Task: estimate the hybrid DFT (HSE06) result for Ti–VO–Sr complex (threefold O site) in HfO2 at Δμ(O) = −3 eV.
Answer: thermal ionization energy of the first trapped electron 2.21 eV, U_eff 1.15 eV and binding energy Eb 2.80 eV